{"compound": "HgZnS2", "space_group": "P3m1, no. 156", "system": "at 6 GPa", "method": "Stillinger-Weber (force field)", "volume [Å³ per atom]": 21}